Simulation summary

* rutile-type SiO2, (001) face, d_slab = 5.4 Å: PW91 ionization potential 8.0 eV [experimental value: SiO2 (amorphous): ionisation energy 9.4 eV]
* baddeleyite-type TaNO, (001) face, d_slab = 10.1 Å: LDA ionization potential 7.2 eV
* cubic K2SiF6 (Fm-3m), (110) face, d_slab = 8.6 Å: PBE ionization potential 8.2 eV
* CdZnO2 (R3m), (11-20) surface, 6.6 Å film: PBEsol ionization potential 5.7 eV